With PBEsol, we obtain for monoclinic Cs₂WO₃Te (space group C2/m, no. 12) a volume of 30 Å³ per atom. With r2SCAN+rVV10, we obtain for hexagonal dipotassium magnesium dicarbonate (space group P6₃mc, no. 186) a volume of 12 Å³ per atom. With r²SCAN, we obtain for tetragonal ordered PtCd₀.₇₅Zn₀.₂₅ (space group P4/mmm, no. 123) a density of 15.03 g/cm³, an energy above competing phases of 30 meV/atom, a cohesive energy of 3.86 eV/atom and a states at Fermi level of 0.25 per eV per atom. Calculations on monoclinic Ca₂BeF₆ (space group C2/c, no. 15) with PBE yield a volume of 12 Å³ per atom.